Computed values

We ran r2SCAN+U+rVV10 on HgCu$_2$Cs$_3$Cl$_9$ [P$\bar{3}$m1] and found that its Cu 3d contribution to N(E$_F$) in states per eV per Cu atom is 0.59, its Hg 5d contribution to N(E$_F$) in states per eV per Hg atom is 0.12 and its Cl 3p contribution to N(E$_F$) in states per eV per Cl atom is 0.26.